Computed values

- rhombohedral GaSc₂LaO₆ [R3, rhombohedral]: MACE-MPA-0 (machine-learned potential) volume 12.3 Å³ per atom
- cubic ZrRbCsCl₆ [F4̄3m, cubic]: PET-OMat-S (machine-learned potential) volume 33.2 Å³ per atom
- trigonal Mo₄S₄SeTe₃ [P3m1, trigonal], Mo-site vanadium (next to 6 S), 25% V doping: LDA+U net spin magnetisation per cell 1.086 μ_B, largest local spin magnetic moment μ_spin 1.330 μ_B
- wurtzite GaP [P63mc], Si substituting for Ga, under -0.75% of biaxial strain in the (0001) plane, 1 in 18: PET-OMAD-S+D3(BJ) (machine-learned potential) energy of substitution 0.24 eV
- monoclinic Ni₂GeSi [P2₁/m, monoclinic], (010) slab, 6.7 Å slab: PBEsol mean nearest-neighbour distance 2.264 angstrom, slab thickness between the outermost nuclei 5.220 angstrom, minimum atomic pair distance r_min 2.231 angstrom
- tetragonal ZrHf₃CN₃ [I4mm, tetragonal]: PBE average DOS within approximately ±0.4 eV of the Fermi level 0.251 states/eV per atom
- CsRbGe2Br6 [Pm]: PBEsol a 6.158 angstrom, unit-cell parameter b 7.604 angstrom, length of lattice vector c 7.957 angstrom
- HfZrSi2 [Pmn21], (100) surface, 7.5 Å film: PBEsol surface energy 2.07 J m-2
- trigonal SnSiGe₂ [P3m1, trigonal], Sn-site Al, on 1 of 9 sublattice sites: PBE a 4.121 angstrom, length of lattice vector c 6.893 angstrom, ⟨d⟩ from the doped site to its 4 NNs 2.479 angstrom, atomic volume change ΔΩ/Ω_0 -1.485 %
- L11 CuNi, Ni-site Li, 12.5% Li doping: PBEsol average DOS within approximately ±0.4 eV of the Fermi level 0.819 states/eV per atom
- cubic MgO [Fm3̄m, cubic], (001) slab, 8.5 Å slab: SCAN surface energy 1.12 J m-2 [experiment: surface energy = 1.2 J/m² (rock-salt, (001) face)]
- trigonal Hf₃SSe₂Te₃ [P3m1, trigonal], neutral Se vacancy (site 1 of 2), pure-element reservoirs, 36-atom supercell: r2SCAN+D3(BJ) formation enthalpy 4.55 eV
- trigonal AlGaCu₂O₄ [P3̄m1, trigonal], Al-site Zn, (0001)-oriented, in-plane biaxial strain of -1.2%, 1 of 4 sites doped: MACE-MPA-0 (machine-learned potential) energy of substitution 4.91 eV
- trigonal AlGa₂P₂Sb [P3m1, trigonal], (112̄0) slab, 6.1 Å slab: PBEsol ionization energy 5.15 eV
- NbW6 [Fmmm]: GFN1-xTB (tight binding) volume 16.9 Å³ per atom
- GaAl4Sb5 [Imm2], (010) surface, 10.9 Å film: PBEsol electron affinity χ 4.34 eV
- monoclinic SnPb₅Se₆ [C2/m, monoclinic], (010) slab, 6.4 Å slab: MS2 (remark: doubtful: the k-mesh, or the interpolation on it, may be too coarse) electron work function 3.94 eV
- Si₂AsP, neutral P antisite on the As site (site 2 of 3) in a sheet, cell size N_atoms = 36: LDA (remark: doubtful) electron affinity χ 4.17 eV
- tetragonal AuNa₂ [I4/mcm, tetragonal], (101) slab, 8.7 Å slab: LDA mean nearest-neighbour distance 2.832 angstrom, slab thickness between the outermost nuclei 7.404 angstrom, minimum atomic pair distance r_min 2.713 angstrom
- hexagonal SnPt₂Li [P6₃/mmc, hexagonal], Li-site In, on 1 of 8 sublattice sites: PBE energy of substitution 0.23 eV
- L11 AgPt: PET-MAD-S 1.6 (machine-learned potential) ΔE_f -0.05 eV atom⁻¹
- tetragonal TiHf₃N₄ [I4/mmm, tetragonal]: r2SCAN average DOS within approximately ±0.4 eV of the Fermi level 0.356 states/eV per atom
- GeSiO4 [I-4]: PBE computed max. energy gap near E_F 4.612 eV, computed HOMO-LUMO gap 4.612 eV
- epsilon-TaN [P6̄2m, hexagonal], neutral N vacancy, cell size N_atoms = 36: PBEsol average DOS within approximately ±0.4 eV of the Fermi level 0.190 states/eV per atom